{"compound": "Al₂Cu₂Te₃Se", "space_group": "C2", "system": "small hole polaron", "method": "r2SCAN+rVV10", "remark": "no self-trapped carrier was found", "E_ST [eV]": 0.00}
{"compound": "C10H8N14Zn", "space_group": "P-1", "system": "(010) surface, ending in N (out of 3 N) over N (out of HN2), half a plane of H, HN (out of HN2), 2 N (out of 3 N) and H, from the bulk band edges", "method": "r2SCAN+rVV10", "E_vac − E_CBM [eV]": 2.90}
{"compound": "c-boron nitride", "system": "complex formed by a vacancy on the nitrogen sublattice and an interstitial hydrogen atom", "method": "HSE06", "remark": "the atom fills the vacancy; v_N–H_i can rearrange into a lower defect", "μ_spin(q = +2) [Bohr magnetons]": 0}
{"compound": "La-Ir-Pd-Ga compound La₂IrPd₃Ga₄", "space_group": "P4̄m2", "system": "(001) face, La termination above Pd", "method": "r²SCAN", "electron work function [eV]": 2.21}
{"compound": "LaBi₃Se₆ (lanthanum bismuth selenide)", "space_group": "P2₁/m", "system": "lead incorporated on the bismuth sublattice, site 2e at 0.34 0.25 0.44, in the growth that favours it most", "method": "r2SCAN+rVV10 with HSE06 band edges", "remark": "further charges may be stable", "formation energy in the +1 charge state with the Fermi level at the valence band maximum [eV]": 1.75, "formation energy in the -1 charge state with the Fermi level at the valence band maximum [eV]": 1.00}
{"compound": "CrF₄ (chromium(IV) fluoride)", "space_group": "C2/c", "system": "(110) face, F termination above F, F, F, F and F", "method": "r2SCAN+U+rVV10", "local magnetic moment of the topmost Cr atoms [Bohr magnetons]": 1.55}
{"compound": "monoclinic sodium metathioantimonite", "space_group": "C2/c", "system": "vacancy on the sulfur sublattice", "method": "r2SCAN with HSE06 band edges", "(+2/0) charge transition level above the VBM [eV]": 0.31, "(+2/0) charge transition level below the CBM [eV]": 1.26}
{"compound": "NiPdF₆ (nickel palladium fluoride)", "space_group": "R3̄", "system": "neutral vacancy on the nickel sublattice, Ni-rich", "method": "r2SCAN+U", "total magnetic moment change ΔM [Bohr magnetons]": 0.0}
{"compound": "luzonite-type GaIn₃As₄", "space_group": "P4̄3m", "system": "arsenic-on-gallium antisite defect", "method": "r2SCAN+rVV10 with HSE06 band edges", "number of unpaired electrons (q = +2)": 0.00, "number of unpaired electrons (q = +1)": 1, "number of unpaired electrons (q = 0)": 0.00}
{"compound": "Mg-Ag-In compound MgAg₂In", "space_group": "Fm3̄m", "system": "(111) face, half a plane of In termination above Ag", "method": "r²SCAN", "E_surf [J m-2]": 1.02}
{"compound": "ErPrH₂Cl₄", "space_group": "P6̄m2", "system": "zirconium incorporated on the praseodymium sublattice, in equilibrium with the phases into which the crystal would decompose", "method": "r2SCAN+rVV10 with HSE06 band edges", "E_form (E_F at midgap) [eV]": 1.07}
{"compound": "TiSnO4", "space_group": "Cmmm", "system": "(110) surface, ending in O over Ti and, on the other side, ending in O over Sn", "method": "r²SCAN", "mean E_surf [J m-2]": 1.22, "mean direction-averaged surface stress (tensile positive) [N/m]": 1.1}
{"compound": "NaPrTe₂ (sodium praseodymium telluride)", "space_group": "Fd3̄m", "system": "(210) face, Pr₀.₅Te₀.₅ (out of NaPrTe₂) termination above NaPr₀.₅Te₁.₅ (out of NaPrTe₂) and NaPrTe₂, from the bulk band edges", "method": "HSE06", "remark": "4f levels left out", "E_vac − E_CBM [eV]": 2.90}
{"compound": "SrTaF₇ (strontium tantalum fluoride)", "space_group": "P2₁/m", "system": "lanthanum incorporated on the strontium sublattice, in the growth that favours it most", "method": "r2SCAN with HSE06 band edges", "remark": "further charges may be stable; Its formation energy is below zero at every Fermi level, so either the crystal takes up this defect in bulk, or a competing phase that would limit it isn't listed", "E_form (E_F at midgap) [eV]": -2.28}
{"compound": "Be₂PN₃", "space_group": "Cmc2₁", "system": "vacancy on the nitrogen sublattice, site 8b at 0.16 0.17 0.38", "method": "r2SCAN with HSE06 band edges", "remark": "further charges may be stable", "emission FWHM at 300 K for hole capture in charge state -1 [eV]": 0.75}
{"compound": "ZnAl₂Se₄ (zinc aluminum selenide)", "space_group": "I4̄", "system": "zinc-on-aluminum antisite defect, site 2b at 0 0 0.5", "method": "r2SCAN with HSE06 band edges", "remark": "further charges may be stable", "(0/-1) charge transition level above the VBM [eV]": 0.83, "(0/-1) charge transition level below the CBM [eV]": 2.46}
{"compound": "Li2SrGeS4", "space_group": "I-42m", "system": "(110) surface, ending in half a plane of Li over S, from the bulk band edges", "method": "HSE06", "ionization potential (IP) [eV]": 5.92}
{"compound": "AgGeSiP₃", "space_group": "Cm", "system": "arsenic incorporated on the silicon sublattice, in the growth that favours it most", "method": "r2SCAN with HSE06 band edges", "formation energy in the 0 charge state with the Fermi level at the valence band maximum [eV]": 1.50, "formation energy in the -1 charge state with the Fermi level at the valence band maximum [eV]": 1.55, "formation energy in the -2 charge state with the Fermi level at the valence band maximum [eV]": 2.30, "formation energy in the -3 charge state with the Fermi level at the valence band maximum [eV]": 3.01}
{"compound": "alpha-trisilicon tetranitride", "space_group": "P31c", "system": "carbon incorporated on the silicon sublattice, site 6c at 0.08 0.51 0, in the growth that favours it most", "method": "r2SCAN with HSE06 band edges", "formation energy in the 0 charge state with the Fermi level at the valence band maximum [eV]": 4.24, "formation energy in the -1 charge state with the Fermi level at the valence band maximum [eV]": 8.63, "formation energy in the -2 charge state with the Fermi level at the valence band maximum [eV]": 13.55}
{"compound": "Ag₂SiSe₃", "space_group": "P2₁/c", "system": "small hole polaron", "method": "r²SCAN", "remark": "no self-trapped carrier was found", "E_ST [eV]": 0.00}
{"compound": "wurtzite ZnO", "space_group": "P63mc", "system": "Ag on Zn's site next to S on O's site", "method": "r²SCAN", "ΔE relative to the closest pair (lowest found, q = -1, d = 3.23 Å) [eV]": 0.02, "ΔE relative to the closest pair (lowest found, q = -1, d = 3.79 Å) [eV]": 0.12, "ΔE relative to the closest pair (lowest found, q = -1, d = 4.57 Å) [eV]": 0.21}
{"compound": "wurtzite AlN", "space_group": "P63mc", "system": "Ge on Al's site next to O on N's site", "method": "r²SCAN", "ΔE relative to the closest pair (lowest found, q = +2, d = 3.08 Å) [eV]": -0.59, "ΔE relative to the closest pair (lowest found, q = +2, d = 3.64 Å) [eV]": -0.66, "ΔE relative to the closest pair (lowest found, q = +2, d = 4.37 Å) [eV]": -0.72}
{"compound": "Ga2O3", "space_group": "C2/m", "system": "Zr migration by the interstitial mechanism, β-phase, charge +4", "method": "r²SCAN", "remark": "In r2SCAN a form with the displaced host atom further from the guest, or the host further rearranged, lies up to 0.2 eV below the lowest compact form", "migration barrier height along [0 1 0] [eV]": 1.42, "upper bound on the migration barrier in the (1 0 0) plane [eV]": 2.01, "upper-bound migration barrier for 3D percolation [eV]": 2.35}
{"compound": "MgGa2SiAs4", "space_group": "I-42m", "system": "(001) surface, ending in half a plane of Ga over 2 As", "method": "r²SCAN", "E_surf [J m-2]": 0.86}